First-principles data

Formula; Case; Functional; Remark; ΔE vs. polar Pca21 film [meV per formula unit]
antipolar orthorhombic Pbca Hf0.5Zr0.5O2 with an uncompensated oxygen-vacancy concentration of 1.56% of O sites; clamped to the polar phase's (111) plane at -2% biaxial strain, in its own lowest orientation, one quasi-random Hf16Zr16O63 cell; r2SCAN; not checked against measurements; -19.7